With HSE, we obtain for the (010) Bi2 Hf2 Pd1 Ru1 surface [I4̄2d, No. 122] (film thickness 6.8 Å) (remark: doubtful: it includes the strain energy of another functional's geometry) a surface energy σ of 1.43 J/m2.
Calculations on a neutral S-on-Si antisite in Sc5SiS5 [C2/m] (44-atom cell) with r²SCAN yield a density of states within about 0.4 eV of the Fermi energy of 0.270 states/eV per atom.
Calculations on Ga2SiTe [I-42d] with HSE yield a K0 of 57 GPa.
With GGA-PBEsol, we obtain for the (10-11) surface of SrMn2F6 [P-31m] (3.5 Å film) an electron affinity χ of 2.42 eV.
Calculations on Se-site N (N_Se) in As1 Cu3 Se4 [I4̄2m, No. 121] (1 out of 16) with r²SCAN yield a substitutional energy of 1.80 eV.
With EAM (force field), we obtain for Pd5 Pt3 W1 [Imm2, No. 44] a K0 of 233 GPa.
With GGA-PBEsol, we obtain for a neutral Zn vacancy in Zr3Pd3Zn2Al [Amm2] (27-atom cell, from the pure elements) (remark: doubtful: it relaxed to a cell whose proportions differ from the given one's by over 8%) an energy of formation of 2.05 eV.
With r2SCAN+rVV10, we obtain for the (100) orthorhombic CaGeO₃ perovskite surface (film thickness 10.6 Å) an electron affinity χ of 4.25 eV.
With r2SCAN+SOC, we obtain for Au substituting for Pd in TiPd2In [Fm-3m] (1 in 16) a density of states within about 0.4 eV of the Fermi energy of 0.703 states/eV per atom.
With r²SCAN, we obtain for the (100) Bi1 Hf2 Sb1 Ti2 surface [I4mm, No. 107] (film thickness 7.9 Å) a work function Φ of 3.98 eV.
Calculations on Nb2 Pd1 S6 [C2/m, No. 12] with optB88-vdW yield a heat of formation of -1.02 eV/atom.
Calculations on the (11-20) surface of Pb2CdSnSe4 [R3m] (10.5 Å film) with revTPSS yield an electron affinity χ of 4.03 eV.
With rVV10, we obtain for In1 S3 Sb1 [C2/m, No. 12] an electron effective mass m* of 0.42 mₑ.
Calculations on the (001) Pd13 Sn2 surface [P1̄, No. 2] (film thickness 15.4 Å) with HSEsol yield a computed energy band gap of 0.00 eV.
With r²SCAN, we obtain for Cr6 P4 Zr1 [P6̄m2, No. 187] a heat of formation of -0.43 eV/atom.
With r²SCAN, we obtain for the (112̄0) S1 Sb1 Sc2 surface [R3̄m, No. 166] (film thickness 9.5 Å) a density of states within about 0.2 eV of the Fermi energy of 0.462 states/eV per atom.